With r2SCAN ΔSCF on r2SCAN+rVV10 geometries, we obtain for a surface Zr atom (bonded to 6 O, and to Cl of the adsorbate; 1.3 Å below the adsorbate-free surface's top heavy atom; one of 3 alike) beside reacted SiH2Cl2 (split into ClH2Si (on O and Zr) and Cl (on Zr)) on bare m-ZrO2(-111) surface (0.75 nm⁻² coverage) (remark: its lab check passed, but had no case like this; other products may be lower; less sure for a transition metal in a compound) a XPS chemical shift of Zr 3d5/2 from the substrate component of 0.07 eV, an initial-state term of ΔEB(Zr 3d5/2) relative to the substrate line of 0.05 eV and a screening component of the substrate-referenced zirconium 3d5/2 binding-energy shift of 0.02 eV.